{"compound": "GaAlSb2", "space_group": "P-4m2, #115", "system": "point defect Zn_i, ordered phase of the alloy", "method": "r²SCAN+rVV10", "remark": "this charge state isn't settled", "zinc Bader net charge at a total defect charge of +2 [e]": 0.25, "zinc Bader net charge at a total defect charge of 0 [e]": -0.12}